DFT results

La2ZnNiO6 [C2/m]
functional: r2SCAN+U
lanthanum electric field gradient (V_zz): -7.41 ×10²¹ V/m²
η_Q(La): 0.84
modulus of the lanthanum nuclear quadrupole coupling e²Qq/h: 36.9 MHz
La NQR frequency ν_NQR (highest line): 7.32 MHz
zinc electric field gradient (V_zz): 0.49 ×10²¹ V/m²
η_Q(Zn): 0.66

ScCrC2 [P63/mmc]
functional: r2SCAN meta-GGA
scandium electric field gradient (V_zz): -0.50 ×10²¹ V/m²
η_Q(Sc): 0.04
modulus of the scandium nuclear quadrupole coupling e²Qq/h: 2.65 MHz
Sc NQR frequency ν_NQR (highest line): 0.568 MHz
chromium electric field gradient (V_zz): -5.58 ×10²¹ V/m²
η_Q(Cr): 0.24

Rb3VS3 [P2_1/c]
functional: r2SCAN+rVV10
vanadium electric field gradient (V_zz): -2.75 ×10²¹ V/m²
η_Q(V): 0.46
modulus of the vanadium nuclear quadrupole coupling e²Qq/h: 3.46 MHz
V NQR frequency ν_NQR (highest line): 0.726 MHz

La2Ir4InSb3 [P-4m2]
functional: r2SCAN meta-GGA
lanthanum electric field gradient (V_zz): 6.01 ×10²¹ V/m²
η_Q(La): 0.59
modulus of the lanthanum nuclear quadrupole coupling e²Qq/h: 30.0 MHz
La NQR frequency ν_NQR (highest line): 6.19 MHz
indium electric field gradient (V_zz): -9.73 ×10²¹ V/m²
η_Q(In): 0.00

WNi5Rh6 [C2/m]
functional: r2SCAN meta-GGA
tungsten electric field gradient (V_zz): -1.46 ×10²¹ V/m²
η_Q(W): 0.13

Cs3TcN3 [C2/m]
functional: r2SCAN+rVV10
technetium electric field gradient (V_zz): -8.50 ×10²¹ V/m²
η_Q(Tc): 0.68
modulus of the technetium nuclear quadrupole coupling e²Qq/h: 26.5 MHz
Tc NQR frequency ν_NQR (highest line): 4.25 MHz

Ni3ZnGa3 [Ia-3d]
functional: r2SCAN meta-GGA
nickel electric field gradient (V_zz): 1.69 ×10²¹ V/m²
η_Q(Ni): 0.56
modulus of the nickel nuclear quadrupole coupling e²Qq/h: 6.62 MHz
Ni NQR frequency ν_NQR (highest line): 3.48 MHz
zinc electric field gradient (V_zz): 8.77 ×10²¹ V/m²
η_Q(Zn): 0.00

Fe2PdSe4 [C2/m]
functional: r2SCAN meta-GGA
iron electric field gradient (V_zz): -4.23 ×10²¹ V/m²
η_Q(Fe): 0.51

Y6NS5 [C2/m]
functional: r2SCAN meta-GGA
nitrogen electric field gradient (V_zz): 0.25 ×10²¹ V/m²
η_Q(N): 0.37
modulus of the nitrogen nuclear quadrupole coupling e²Qq/h: 0.125 MHz
N NQR frequency ν_NQR (highest line): 0.105 MHz

Sr6CaMg [I4/mmm]
functional: r2SCAN meta-GGA
calcium electric field gradient (V_zz): -0.01 ×10²¹ V/m²
magnesium electric field gradient (V_zz): 0.94 ×10²¹ V/m²
η_Q(Mg): 0.00
modulus of the magnesium nuclear quadrupole coupling e²Qq/h: 4.54 MHz
Mg NQR frequency ν_NQR (highest line): 1.36 MHz

Sc3Mg2Cu2 [Cmmm]
functional: r2SCAN meta-GGA
magnesium electric field gradient (V_zz): 0.66 ×10²¹ V/m²
η_Q(Mg): 0.84
modulus of the magnesium nuclear quadrupole coupling e²Qq/h: 3.18 MHz
Mg NQR frequency ν_NQR (highest line): 0.862 MHz
copper electric field gradient (V_zz): -5.51 ×10²¹ V/m²
η_Q(Cu): 0.77

WRh5 [Amm2]
functional: r2SCAN meta-GGA
tungsten electric field gradient (V_zz): -3.54 ×10²¹ V/m²
η_Q(W): 0.93

Na4TcN3 [Cc]
functional: r2SCAN meta-GGA
technetium electric field gradient (V_zz): 23.8 ×10²¹ V/m²
η_Q(Tc): 0.37
modulus of the technetium nuclear quadrupole coupling e²Qq/h: 74.2 MHz
Tc NQR frequency ν_NQR (highest line): 12.2 MHz

HfRhPdGa [I-4m2]
functional: r2SCAN meta-GGA
palladium electric field gradient (V_zz): -1.61 ×10²¹ V/m²
η_Q(Pd): 0.00
modulus of the palladium nuclear quadrupole coupling e²Qq/h: 25.7 MHz
Pd NQR frequency ν_NQR (highest line): 7.71 MHz
gallium electric field gradient (V_zz): 1.27 ×10²¹ V/m²
η_Q(Ga): 0.00

Sr6AsN2Cl3 [C2/m]
functional: r2SCAN+rVV10
arsenic electric field gradient (V_zz): 3.89 ×10²¹ V/m²
η_Q(As): 0.01
modulus of the arsenic nuclear quadrupole coupling e²Qq/h: 29.3 MHz
As NQR frequency ν_NQR (highest line): 14.6 MHz
nitrogen electric field gradient (V_zz): 1.16 ×10²¹ V/m²
η_Q(N): 0.01

YFe5Ga7 [Imm2]
functional: r2SCAN meta-GGA
yttrium electric field gradient (V_zz): 3.74 ×10²¹ V/m²
η_Q(Y): 0.45